First-principles data

According to PBEsol, the (001) surface of Ruddlesden-Popper Ba2SnO4 [I4/mmm] (19.9 Å film) has an electron affinity of 1.29 eV. According to PBEsol, a two-dimensional crystal of Fe2AsI (remark: doubtful) has a work function of 5.23 eV. At the PBE level, the (0 1 0) face of As2Sb2S3Te3 [C2/m] (film 4.0 angstroms in thickness) shows an electron affinity of 3.82 eV. At the LDA level, a chromium-for-molybdenum substitution in molybdenum vanadium selenide MoVSe4 [P-6m2] (on 1 of 4 sublattice sites) (remark: doubtful: it includes the strain energy of another functional's geometry) shows a substitution energy of 0.74 eV. According to PBEsol, the sodium lithium niobium oxide NaLiNb2O6 [R3] has a lattice constant a of 5.336 Å and a lattice constant c of 13.80 Å. At the PBE+D3 level, a two-dimensional crystal of tetradymite-type Sb2SeTe2 (layer count 1) shows an ionization potential of 4.94 eV. At the PBE level, a neutral magnesium-site vacancy in ordered Mg0.5Zn0.5O [P3m1] (36-atom supercell at +2% (0001) epitaxial strain) shows a net spin moment of the cell of 1.997 μB and a largest spin moment on one atom of 0.325 μB. At the HSE06 level, the (0 1 0) face of columbite TiO2 (film 8.4 angstroms in thickness) shows a calculated smallest direct gap of 4.134 eV. In the lab, bulk TiO2 (anatase, I41/amd) shows a smallest direct gap of 3.5 eV.